compound, symmetry, case, functional, remark, result, measured
Cd2Hf3O8, "C2/m, No. 12", -, r2SCAN, doubtful, mh* (harmonic average over directions) 1.682 m_e, -
Na3VTe4, P-43m, -, PBEsol, -, mh* (harmonic average over directions) 2.262 m_e; isotropic shear modulus μ (Hill approximation) 1.45 GPa; Hill Young's modulus EH 4.03 GPa; elastic modulus C11 12.55 GPa; elastic modulus C12 2.75 GPa, -
N2O, "Pnma, No. 62", -, HSE06+D3, doubtful, mh* (harmonic average over directions) 3.884 m_e, -
In2Al2STe3, "P3m1, No. 156", under biaxial strain of +2% in the (0001) plane, LDA, -, mh* (harmonic average over directions) 0.255 m_e, -
S2As2O9, "P2_1/c, No. 14", at p = 2 GPa, optB88-vdW, doubtful, mh* (harmonic average over directions) 2.314 m_e, -
K4NaLiB2P4, "Cm, No. 8", at p = 2 GPa, LDA, -, mh* (harmonic average over directions) 0.934 m_e, -
InAlSb2, "R3m, No. 160", under biaxial strain of -2% in the (0001) plane, mBJ, -, mh* (harmonic average over directions) 0.165 m_e, -
chalcopyrite ZnSiP2, -, under biaxial strain of -1.6% in the (001) plane, PBEsol, -, mh* (harmonic average over directions) 0.296 m_e; strain energy Es 4.553 meV per atom; mean in-plane stress σ∥ (positive = tensile) -2.415 GPa, unstrained ZnSiP2 (I-42d): hole mass 0.4 m_e
chalcopyrite MgGeAs2, -, "(100) in-plane biaxial strain of +2.4%, no out-of-plane cell relaxation", LDA, -, mh* (harmonic average over directions) 0.084 m_e, -
NaScPb2O6, R3, -, vdW-DF-C09, doubtful, mh* (harmonic average over directions) 3.721 m_e, -
Be2SSe, I-42d, -, PBEsol+D3(BJ), -, mh* (harmonic average over directions) 0.524 m_e, -
Cd6SSeTe4, "P3m1, No. 156", -, r2SCAN, -, mh* (harmonic average over directions) 0.262 m_e, -
C18H8N4O2, "C2/m, No. 12", uniaxially strained by +1% along [100], HSE06+D3(BJ), doubtful, mh* (harmonic average over directions) 1.894 m_e, -
ScTaN2O, "P4mm, No. 99", at p = 10 GPa, PBEsol, doubtful, mh* (harmonic average over directions) 0.417 m_e, -
Mg2CdCl6, "C2/m, No. 12", -, r²SCAN+rVV10, -, mh* (harmonic average over directions) 2.534 m_e, -
ZnGaAlS4, I-4, +1.2% biaxial strain in the (001) plane, PBEsol, -, mh* (harmonic average over directions) 0.592 m_e; strain energy Es 1.014 meV per atom; mean in-plane stress σ∥ (positive = tensile) 0.744 GPa, -
CaMgTi4O10, Amm2, -1% uniaxial strain along [001], r2SCAN, -, mh* (harmonic average over directions) 2.483 m_e; strain energy Es 0.448 meV per atom; axial stress under uniaxial loading (tensile positive) -1.037 GPa, -
C24H14N2O2S2, "P2_1/c, No. 14", -, revTPSS, doubtful, mh* (harmonic average over directions) 4.101 m_e, -
PbFCl-type BiOBr, -, under biaxial strain of -4.5% in the (001) plane, LAK, doubtful, mh* (harmonic average over directions) 1.361 m_e, -
SeO3, Cmcm, at 2 GPa, r2SCAN, doubtful, mh* (harmonic average over directions) 2.790 m_e, -
C10Br8N2, "P2_1/c, No. 14", at p = 3 GPa, HSE06+D3(BJ), doubtful, mh* (harmonic average over directions) 1.987 m_e, -
CaTiBr5, "C2/c, No. 15", -, HSE06, doubtful, mh* (harmonic average over directions) 4.961 m_e, -
NaCl, "R3m, No. 160", under biaxial strain of +3% in the (11-20) plane, r2SCAN, doubtful, mh* (harmonic average over directions) 2.688 m_e, -
C16H12N2O8PtS4, "P-1, No. 2", at p = 4 GPa, LDA, doubtful, mh* (harmonic average over directions) 6.982 m_e, -